Calculated properties

Q: What does HISS give for CaScTaPt2 [I-4m2]?
A: The theoretical band-gap energy is 0.0 eV.

Task: estimate the GGA-PBEsol result for GeInF5 [C2/c] (remark: doubtful: it relaxed to a cell whose proportions differ from the given one's by over 8%).
Answer: bulk modulus K 24 GPa